According to r2SCAN meta-GGA, the (0001) surface of rhombohedral NbCo3 (space group R-3m) (slab thickness = 8.2 Å) has a DOS within ~0.2 eV of EF of 0.785 states/eV per atom, a spin polarization P close to the Fermi level of -38.71 % and a max. atomic spin moment ms of 1.438 μ_B.
At the DFT-LDA level, the (11-20) surface of trigonal PdAuNiSn2 (space group P3m1) (slab thickness = 4.4 Å) (remark: doubtful) shows a DOS within ~0.2 eV of EF of 0.594 states/eV per atom.
According to DFT-LDA, monoclinic Cd2Sn4Zn2O7N (space group Cm) (middle pair) (remark: doubtful: it includes the strain energy of another functional's geometry) has an E(pair) − E(isolated defects) of -0.684 eV.
At the TPSS level, a neutral B vacancy in Sc2NbB6 (space group P6/mmm) (27-atom cell) shows a DOS within ~0.4 eV of EF of 0.276 states/eV per atom.
According to evGW0@r2SCAN, a sheet of monoclinic CoAlCl6 (space group C2) (1 ML) has a calculated Eg of 5.7 eV.
According to DFT (PBEsol), the (11-20) surface of trigonal AgCu4Al3 (space group P3m1) (slab thickness = 5.5 Å) (remark: doubtful: the k-mesh, or the interpolation on it, may be too coarse) has a DOS within ~0.2 eV of EF of 0.385 states/eV per atom.
According to HSE06+D3(BJ), rhombohedral Bi3Te4 (space group R-3m) has a calculated Eg of 0.0 eV.
According to WC, Ga-site W (WGa) in zinc-blende gallium(III) arsenide (space group F-43m) (1 out of 16) has a M_tot per cell of 1.074 μ_B and a max. atomic spin moment ms of 0.582 μ_B.
At the HSE06 hybrid DFT level, PdAuAgIn (space group P42/mmc) shows a DOS within ~0.4 eV of EF of 0.296 states/eV per atom.
According to r2SCAN meta-GGA, a neutral vacant F site (VF) (site 2 of 2) in tetragonal Rb2PdAgF6 (space group I4/mmm) (30-atom simulation cell, with respect to the elemental phases) (remark: doubtful: it includes the strain energy of another functional's geometry) has a formation energy of 2.8 eV.
According to DFT-LDA, cubic PuZn2 (space group Fd-3m) has a DOS within ~0.4 eV of EF of 1.816 states/eV per atom, a spin polarization P close to the Fermi level of 70.53 % and a max. atomic spin moment ms of 5.116 μ_B.
According to r2SCAN meta-GGA, the (100) surface of RuSnSe (space group P21/c) (11.8 Å film) has an E_surf of 0.8 J m⁻².
According to HSE12, Mg-site Pb (PbMg) in tetragonal Mg2Sc3Cu (space group P4/mmm) (1 out of 8) has a DOS within ~0.4 eV of EF of 0.461 states/eV per atom.
At the HSE06 hybrid DFT level, orthorhombic Ga5N2P2As (space group Imm2) shows a calculated widest DOS gap near the Fermi level EF of 1.300 eV and a calculated energy gap between occupied and unoccupied states of 1.300 eV.
At the HSE06 hybrid DFT level, tetragonal Ba3Ta2O7 (space group I4/mmm) shows a DOS within ~0.4 eV of EF of 0.194 states/eV per atom, a GH of 73.24 GPa, a modulus of elasticity (Hill average) of 188.9 GPa, a C11 of 318.3 GPa, a C12 of 84.02 GPa and a C13 of 78.05 GPa.
At the HISS level, monoclinic HfTiSe3Te (space group Pm) (remark: doubtful) shows a calculated smallest direct gap of 0.451 eV.
At the BEEF-vdW level, neutral interstitial Te (Te_i) in monoclinic Hf3PTe3 (space group P21/m) (28-atom supercell) shows a DOS within ~0.4 eV of EF of 0.387 states/eV per atom.
At the BEEF-vdW level, rhombohedral MgSc4PtCu2 (space group R-3m) shows a calculated Eg of 0.0 eV.
According to SCAN+rVV10, tetragonal Ba2SrCaO4 (space group P4/mmm) (remark: doubtful) has a mh* (harmonic average over directions) of 0.864 m0.
According to r2SCAN+D3(BJ), monoclinic ZrV2Te6 (space group C2/m) has an average volume per atom of 27 Å³ per atom.
At the DFT (PBEsol) level, the (100) surface of tetragonal Mg3Ge2 (space group P43212) (slab thickness = 10.6 Å) shows a DOS within ~0.2 eV of EF of 0.312 states/eV per atom.
At the r2SCAN meta-GGA level, triclinic Cu2ZnSiTe2Se2 (space group P1) shows a mh* (harmonic average over directions) of 0.286 m0 and a mixing energy relative to Cu2ZnSiTe4 and Cu2ZnSiSe4 in the P1 structure of 14.79 meV per atom.
At the SOGGA level, the (110) surface of tetragonal RhPt2Ni2Al5 (space group P4/mmm) (slab thickness = 8.3 Å) shows a workfunction of 4.8 eV.
At the r2SCAN meta-GGA level, trigonal magnesium germanide (Mg2Ge) (space group P31m) shows a DOS within ~0.4 eV of EF of 0.189 states/eV per atom.
At the r2SCAN meta-GGA level, a neutral Al-on-W antisite in Ti2WAl (space group Fm-3m) (32-atom cell, from the pure elements) (remark: doubtful) shows a formation energy of -1.3 eV.
At the r2SCAN meta-GGA level, Cl-site I (ICl) (next to 2 Cd and 2 Sr) in monoclinic SrPbCdO2Cl2 (space group Cm) (1 out of 8) shows a substitution energy E_sub of 1.2 eV.
According to rVV10, Mg substituting for Bi in HBiSe2O6 (space group Cmc21) (1 in 4) has a M_tot per cell of 0.995 μ_B and a max. atomic spin moment ms of 0.168 μ_B.
According to OFR2, tetragonal Hf4MoPd (space group P4/mmm) has a DOS within ~0.4 eV of EF of 1.197 states/eV per atom.
According to PET-OMat-S (machine-learned potential), Hg-site Cd (CdHg) in tetragonal HgZnS2 (space group P-4m2) (1 out of 8) has a substitution energy E_sub of -1.1 eV.
According to rev-vdW-DF2, the (10-10) surface of trigonal Ni2Zn2Ge (space group P-3m1) (slab thickness = 13.6 Å) has a DOS within ~0.2 eV of EF of 0.454 states/eV per atom.
At the optB88-vdW level, Ir substituting for Rh (12-fold site) in LaRh6Sn4 (space group P-6m2) (1 in 18) shows a DOS within ~0.4 eV of EF of 0.500 states/eV per atom.
At the optPBE-vdW level, Ga-site Cd (Cd_Ga) in orthorhombic V4GaC2 (space group Cmcm) (1 out of 6) shows a DOS within ~0.4 eV of EF of 0.659 states/eV per atom.